Simulation summary

Crystal; Space group; Theory; Result
tetragonal LaIrSbO; P4/nmm; r2SCAN; "shear modulus G 49.2 GPa; E 126 GPa; Poisson's ratio ν 0.28; density ρ 9.68 g/cc; K 86.8 GPa; A^U 0.94"
tetragonal CrPd₄PtP; P4/mmm; r2SCAN; DOS at the Fermi level 0.43 per eV per atom
tetragonal LaCuGa₂Al; I-4m2; r2SCAN; "ε1 at 633 nm 3.3; optical dielectric constant (imaginary part, 633 nm) 21"
Y3Ir2Pd; Cmmm; r2SCAN; "Drude plasma energy ħΩ_p 5.13 eV; √⟨v_F²⟩ 7.45 ×10⁵ m/s; resistivity–mean free path product (ρλ) 14.3 ×10⁻¹⁶ Ω m²; lowest plasma frequency ωp 3.83 eV; largest principal value of ωp 5.85 eV; figure of merit ρλ along the optimal transport axis 11.3 ×10⁻¹⁶ Ω m²"
monoclinic BaSO₃ (barium sulphite); Pm; r2SCAN; r2SCAN band gap without spin-orbit coupling 4.98 eV
C12H10Cl2HgN2O4; P-1; r²SCAN+rVV10; energy separation ΔE to the next valence band 0.05 eV
orthorhombic Sr₂PtSn₃; Fmmm; r2SCAN; "ε2^inter(3 eV) 12; ε2^inter(5 eV) 5.0"
cubic YScNi₄; F-43m; r2SCAN; bulk modulus K 141 GPa
Mg2InGa; P4/mmm; r2SCAN; "unscreened Drude plasma frequency ħω_p 9.51 eV; minimum Drude plasma frequency over polarization directions 9.03 eV; lowest volume plasmon energy Ep 12.25 eV; −ε′/ε″ (633 nm) 0.38; total solar absorptance of an opaque surface 17 %; light transmittance τv of a 10 nm layer 13 %"
monoclinic NbNiS₂; P2₁/c; r²SCAN+rVV10; "L* (CIELAB colour) 69; CIE a* 0.00; b* coordinate in CIELAB colour space -1; CIE 1976 a,b chroma 1"
monoclinic NiGeS₃; C2/m; r²SCAN+rVV10 shifted to the HSE06 gap; "computed absorption onset energy minus bandgap 0.31 eV; direct absorption edge (α = 10 μm⁻¹) 3.43 eV; 589 nm absorption coefficient due to k-conserving transitions 0.00 per μm; maximum theoretical PV efficiency for a 0.5-micrometer-thick absorber (direct absorption only) 6.5 %"
Y3Ga3AlGe2; P-62m; r2SCAN; ⟨ε2^inter⟩ (800–2500 nm) 46
Li2EuSiSe4; I-42m; r²SCAN+U; average spin moment ms per Eu site including the moments it induces 6.99 μB
monoclinic Na₃Cr₂NpSe₆; C2/m; r2SCAN; centroid of the occupied Se 4p PDOS (E_VBM = 0) -3.06 eV
monoclinic Al(OH)₂I·2H₂O; C2/c; r²SCAN+rVV10; "average volume of aluminum atoms by Bader partitioning 3.1 Å³; average volume of oxygen atoms by Bader partitioning 16.7 Å³; average volume of hydrogen atoms by Bader partitioning 2.4 Å³; average volume of iodine atoms by Bader partitioning 55.8 Å³"
monoclinic BaPd₂BiAs; P2₁/m; r2SCAN; "barium 5p occupation number per atom 6.0; EF-referenced center of mass of the occupied Ba 5p partial DOS -13.49 eV; palladium 4d occupation number per atom 9.3; EF-referenced center of mass of the occupied Pd 4d partial DOS -3.06 eV; bismuth 6s occupation number per atom 1.8; EF-referenced center of mass of the occupied Bi 6s partial DOS -11.18 eV"